Simulation summary

Compound, Space group, System, Method, Result, lab value
2H-AlN, -, "+2% uniaxial strain along [0001], other dimensions held", GW (G0W0@PBEsol), calculated Eg (direct) 5.639 eV, "unstrained AlN (P63mc): band gap = 6.02 eV (298 K, direct)"
ordered Hf0.5Zr0.5GeO4, Pmmm, -, DFT-PBE, mh* (harmonic average over directions) 2.189 m_0; GH 97.03 GPa; polycrystalline Young's modulus (Hill) 249.1 GPa, -
W3Re, Immm, +1.5% uniaxial strain along [001], DFT-r2SCAN, lowest Γ-point phonon frequency excluding acoustic modes (imaginary reported as negative) 95.79 cm^-1, -
ordered Cd0.5Zn0.5Se0.5Te0.5, R3m, -, HSE06@PBE, calculated Eg (direct) 1.531 eV, -